DFT results

## FePd4 [I4/m], (110) surface, 4.3 Å film
PBEsol results
work function: 4.90 eV

## layered LiMoO2 [R-3m], (10-10) surface, 8.0 Å film
HSE06 results
remark: doubtful
work function: 3.40 eV

## MoTi<sub>4</sub>Zr<sub>2</sub>N<sub>7</sub> (0 0 1) [#12], 13.5-Å-thick slab
HSE06 results
work function: 2.07 eV

## CuGd, slab model of the (110) surface, around 12 Å in thickness
r²SCAN results
work function: 3.16 eV

## Cu<sub>4</sub>YP<sub>2</sub> (0 0 1) [#136], 5.6-Å-thick slab
optB86b-vdW results
work function: 4.32 eV

## V4MoPt5 [P4/mmm], (110) surface, 5.7 Å film
HSE06 results
work function: 4.70 eV

## NiYSiN, slab model of the (100) surface, ~7 Å thick, indexed on the ordered crystal's axes
SG4 results
work function: 3.49 eV

## CuPtNb, slab model of the (11-20) surface, about 9 Å thick, with nickel in place of the outermost copper
PBEsol results
work function: 4.78 eV

## Sn<sub>2</sub>In<sub>3</sub>Mg, slab model of the (010) surface, thickness t ≈ 14 Å (ordered-cell indices), Sb substitution at the outermost Sn sites
PBEsol results
work function: 4.04 eV

## Si2Te3 [P-31m], sheet, 3 layers
MS-PBEl results
work function: 4.53 eV

## CrMoTa<sub>2</sub>N<sub>4</sub> (11-20) [#187], 5.7-Å-thick slab
r²SCAN+rVV10 results
work function: 3.98 eV

## Rb2MnCu2Te4, (110) film, about 8 Å thick (on the ordered crystal's own axes), with S for the outermost Te
PBEsol results
work function: 4.02 eV

## Cr2O3, (010) film, about 8 Å thick, with Mn for the outermost Cr
MS-B86bl results
work function: 4.13 eV

## NiRuY<sub>2</sub> (1 1 0) [#123], 4.7-Å-thick slab
PBEsol results
work function: 3.34 eV

## NiAs-type NbS (10-10) [#194], 14.1-Å-thick slab
HSE12s results
work function: 4.11 eV

## Ag<sub>3</sub>PtMg<sub>2</sub>O<sub>6</sub>, slab model of the (010) surface, ~14 Å slab cut parallel to {11-20} of the hexagonal parent structure, with Ba occupying the outermost Mg sites
LDA results
work function: 2.62 eV